Calculated properties

## orthorhombic Cu2PbS2Te (space group Imm2), pressure: 0.5 GPa
PBEsol+DMFT results
largest persistent d-electron local moment in the paramagnet: 0.020 Bohr magnetons
instantaneous d-shell moment (maximum over sites): 0.439 Bohr magnetons
quasiparticle mass renormalisation: 1.009

## trigonal Ba3Fe2Se9Sr (space group P3m1)
PBEsol+DMFT results
remark: not the ground state
largest persistent d-electron local moment in the paramagnet: 2.856 Bohr magnetons
instantaneous d-shell moment (maximum over sites): 3.027 Bohr magnetons

## γ-MnS (space group P63mc), at 2 GPa
PBEsol+DMFT results
remark: not the ground state
largest persistent d-electron local moment in the paramagnet: 4.399 Bohr magnetons
instantaneous d-shell moment (maximum over sites): 4.453 Bohr magnetons

## tetragonal O5PRu2 (space group I41/amd)
PBEsol+DMFT results
largest persistent d-electron local moment in the paramagnet: 0.086 Bohr magnetons
instantaneous d-shell moment (maximum over sites): 1.103 Bohr magnetons
quasiparticle mass renormalisation: 1.256

## orthorhombic CdFe2O4 (cadmium ferrite) (space group Imma), using the MgFe2O4 cell parameters
PBEsol+DMFT results
largest persistent d-electron local moment in the paramagnet: 4.691 Bohr magnetons
instantaneous d-shell moment (maximum over sites): 4.720 Bohr magnetons

## cubic FeO6Sr2Zn (space group Fm-3m)
PBEsol+DMFT results
largest persistent d-electron local moment in the paramagnet: 2.888 Bohr magnetons
instantaneous d-shell moment (maximum over sites): 3.156 Bohr magnetons

## hexagonal C2MnW (space group P63/mmc), using the MnWN2 cell parameters
PBEsol+DMFT results
largest persistent d-electron local moment in the paramagnet: 0.701 Bohr magnetons
instantaneous d-shell moment (maximum over sites): 2.058 Bohr magnetons
quasiparticle mass renormalisation: 1.751

## orthorhombic LiOPV (space group Pmma)
PBEsol+DMFT results
largest persistent d-electron local moment in the paramagnet: 0.663 Bohr magnetons
instantaneous d-shell moment (maximum over sites): 1.784 Bohr magnetons
quasiparticle mass renormalisation: 1.713

## orthorhombic FeMnSi2Y (space group F222)
PBEsol+DMFT results
largest persistent d-electron local moment in the paramagnet: 1.933 Bohr magnetons
instantaneous d-shell moment (maximum over sites): 2.568 Bohr magnetons

## trigonal Ba2Cu3NiSi2 (space group P3m1)
PBEsol+DMFT results
largest persistent d-electron local moment in the paramagnet: 0.059 Bohr magnetons
instantaneous d-shell moment (maximum over sites): 0.926 Bohr magnetons
quasiparticle mass renormalisation: 1.086

## CrPt6Sn (space group P4/mmm), on the lattice of CrRh6Sn
PBEsol+DMFT results
largest persistent d-electron local moment in the paramagnet: 3.073 Bohr magnetons
instantaneous d-shell moment (maximum over sites): 3.415 Bohr magnetons

## Y2Ru2O7 (space group Fd-3m)
PBEsol+DMFT results
largest persistent d-electron local moment in the paramagnet: 1.681 Bohr magnetons
instantaneous d-shell moment (maximum over sites): 2.079 Bohr magnetons

## tetragonal Co2Y3Zn (space group P4/mmm)
PBEsol+DMFT results
largest persistent d-electron local moment in the paramagnet: 0.390 Bohr magnetons
instantaneous d-shell moment (maximum over sites): 1.485 Bohr magnetons
quasiparticle mass renormalisation: 1.613

## rhombohedral H6NiSb (space group R-3), pressure: 3 GPa
PBEsol+DMFT results
largest persistent d-electron local moment in the paramagnet: 0.038 Bohr magnetons
instantaneous d-shell moment (maximum over sites): 0.867 Bohr magnetons
quasiparticle mass renormalisation: 1.056

## monoclinic MnNiPd (space group C2/m)
PBEsol+DMFT results
largest persistent d-electron local moment in the paramagnet: 3.824 Bohr magnetons
instantaneous d-shell moment (maximum over sites): 3.931 Bohr magnetons

## tetragonal Ag2AlTi (space group P4/mmm), using the TiCu2Al cell parameters
PBEsol+DMFT results
largest persistent d-electron local moment in the paramagnet: 0.460 Bohr magnetons
instantaneous d-shell moment (maximum over sites): 1.725 Bohr magnetons
quasiparticle mass renormalisation: 1.391